r2SCAN run on InGa₃Sn₃ (space group R3̄) finished: DOS at EF with SOC = 0.43 per eV per atom